First-principles data

At the r2SCAN level, LiCsCl$_2$F$_8$ [C2/m] shows a volume of 16.4 Å³/atom.